r²SCAN with HSE06 band edges run on sellaite (MgF2), As interstitial (As_{i}) (remark: a lower state may be missing; an unsure finite-size correction) finished: zero-phonon transition energy for electron capture by the q = +2 defect = 4.93 eV, structural relaxation energy after a defect of charge +2 captures an electron = 2.03 eV, average phonon energy ⟨ħω⟩ for electron trapping at a defect of charge +2 = 50 meV, lower bound on the HR factor for electron capture at charge +2 = 40.8, classical energy barrier to non-radiative electron capture by the defect in charge state +2 = 1.04 eV, emission FWHM at 300 K for electron capture in charge state +2 = 0.87 eV
DD-RSH-CAM run on InAl7N8 (Cm), Y on Al's site, an ordered alloy, on the 2a site with 4 N neighbours at a mean 1.91 Å finished: zero-phonon transition energy for electron capture by the q = +1 defect = 4.68 eV, structural relaxation energy after a defect of charge +1 captures an electron = 0.68 eV, average phonon energy ⟨ħω⟩ for electron trapping at a defect of charge +1 = 66 meV, lower bound on the HR factor for electron capture at charge +1 = 10.3, classical energy barrier to non-radiative electron capture by the defect in charge state +1 = 5.91 eV, vertical emission energy for radiative electron capture by the +1 state = 4.00 eV
r²SCAN with HSE06 band edges + a polaron self-interaction correction run on bixbyite Y2O3, Y-site Na (NaY), at the 8a Wyckoff position with 6 O nearest neighbours, average distance 2.28 Å finished: zero-phonon transition energy for electron capture by the q = -1 defect = 4.14 eV, structural relaxation energy after a defect of charge -1 captures an electron = 1.12 eV, average phonon energy ⟨ħω⟩ for electron trapping at a defect of charge -1 = 49 meV, lower bound on the HR factor for electron capture at charge -1 = 22.9, classical energy barrier to non-radiative electron capture by the defect in charge state -1 = 2.02 eV, emission FWHM at 300 K for electron capture in charge state -1 = 0.64 eV
hybrid DFT (HSE06) run on β-Si3N4, Si-site Nb (NbSi) (remark: this method missed its lab check on levels) finished: zero-phonon transition energy for electron capture by the q = +1 defect = 3.21 eV, structural relaxation energy after a defect of charge +1 captures an electron = 0.70 eV, average phonon energy ⟨ħω⟩ for electron trapping at a defect of charge +1 = 112 meV, lower bound on the HR factor for electron capture at charge +1 = 6.2, classical energy barrier to non-radiative electron capture by the defect in charge state +1 = 2.26 eV, vertical emission energy for radiative electron capture by the +1 state = 2.51 eV